First-principles data

Crystal; Case; Theory; Remark; Result
clean Cu(111); ordered monolayer of the carboxylic acid C13H23F3O2 (R-COOH → RCOO* + ½ H2, R = 12,12,12-trifluorododecyl), 3.04 molecules per square nanometre, with 1 in the computational cell; rev-vdW-DF2; not checked against measurements; "ΔE_rxn per molecule (vs uncoated surface + gas, negative if favourable) -1.52 eV; area-normalized reaction energy with respect to the uncoated substrate and the vapor (negative values favorable) -4.6 eV/nm²; work function of the surface without the monolayer 5.06 eV"
anatase-type TiO2 with a clean exposed (101) plane; ordered monolayer of the thiol C2H6S (R-SH → RS* + H*, R = ethyl, H* on a surface anion), 5.17 molecules per square nanometre, with 2 in the computational cell; rev-vdW-DF2; "not checked against measurements; protons moved, so the layer isn't quite the equation's product"; "ΔE_rxn per molecule (vs uncoated surface + gas, negative if favourable) -0.85 eV; area-normalized reaction energy with respect to the uncoated substrate and the vapor (negative values favorable) -4.4 eV/nm²"